We ran r2SCAN+rVV10 with independent particles and HSE06's gap, where absorption reaches 1 per μm on cubic NaBaAs (F-43m) (remark: by direct transitions alone, 0.63 eV above the indirect gap) and found that its photon energy at which the absorption coefficient reaches 1 μm⁻¹ is 2.23 eV.

We ran DFT-HSE06 on tetragonal LiIn$_{4}$F$_{5}$ (I4/m) and found that its calculated smallest direct gap is 1.29 eV.

When cubic rubidium trifluorocadmate (RbCdF$_{3}$) (Pm-3m) is calculated with r2SCAN+rVV10, the V/N is 17 Å3/atom.

When triclinic LiPa$_{7}$P$_{4}$S$_{12}$ (P1) is calculated with r2SCAN+rVV10, the E$_{f}$ is -1.6 eV per atom.